We ran PBEsol on Al1 Ti3 V2 in No. 65 and found that its bulk modulus is 136 GPa.

We ran r2SCAN on Au at the B position (AuB) in B1 Cu1 S2 in No. 122 (1 of 8 replaced) (remark: doubtful: the moment doesn't fit the electron count, so bands are partly filled on this k-mesh) and found that its net spin moment of the cell is 0.596 μB and its largest spin moment on one atom is 0.049 μB.

We ran r2SCAN on Pd1 Pt1 Sc2 (110) in No. 225 (film thickness 13.8 Å) and found that its density of states within about 0.2 eV of the Fermi level is 0.640 states/eV per atom.

When a neutral Sc monovacancy (VSc) in In2 N3 Sc1 in No. 71 (supercell of 30 atoms) is calculated with PBE0-1/3 (remark: doubtful: the moment doesn't fit the electron count, so bands are partly filled on this k-mesh), the calculated widest gap near the Fermi level is 1.916 eV, the calculated gap between filled and empty levels is 0.000 eV, the net spin moment of the cell is 2.25 μB and the largest spin moment on one atom is 0.252 μB.

When P at the S position (PS) (site 1 of 2) in La4 Pt1 S2 Se1 in No. 10 (1 of 8 replaced) is calculated with PBEsol, the substitution energy is 1.29 eV.

We ran PBEsol on a neutral Se monovacancy (v_{Se}) (next to 2 Mo and 1 V) in a sheet of Mo1 Pt1 Se6 V1 (supercell of 27 atoms) and found that its density of states within about 0.4 eV of the Fermi level is 0.432 states/eV per atom.

We ran r2SCAN on a neutral Pd monovacancy (VPd) in Cu1 Ga1 O4 Pd1 in No. 74 (supercell of 28 atoms) (remark: doubtful) and found that its net spin moment of the cell is 4 μB and its largest spin moment on one atom is 0.631 μB.

We ran TASK on Pb3 S1 Se2 (010) in No. 11 (film thickness 8.5 Å) and found that its electron affinity is 2.48 eV.